At the GGA-PBE level, Ga1 In1 O3 (Cm) shows a shortest bond length from O to its first coordination sphere of 1.899 Å and a longest center-to-vertex distance in the O coordination polyhedron of 2.226 Å.
At the r²SCAN level, HfZrO4 (Pc) shows a shortest bond length from O to its first coordination sphere of 2.038 Å and a longest center-to-vertex distance in the O coordination polyhedron of 2.258 Å.